First-principles data

DFT (r2SCAN) predicts that Sn migration by the vacancy mechanism in RuSi [Pm-3m] (starting from Sn on Ru's site and a vacancy of Ru, whose lowest pair has Sn moved to Si's site) has a QB(Sn, TS) from Bader charge analysis of 0.54 e, a Sn magnetic moment at the saddle point of 0 μ_B, a relaxation volume at the saddle point of 15.5 Å^3, a d_min(Sn-Si) at the TS of 2.66 Å and a d_min(Sn-Ru) at the TS of 2.66 Å.
DFT (r2SCAN) predicts that a tin dopant on a titanium site in TaTiN2 [I4_1/amd] (an ordered alloy) has a net Bader charge of tin of 2.16 e, a Sn magnetic moment of 0 μ_B, a defect relaxation volume of 8.1 Å^3 and a d_min(Sn-N) of 2.15 Å.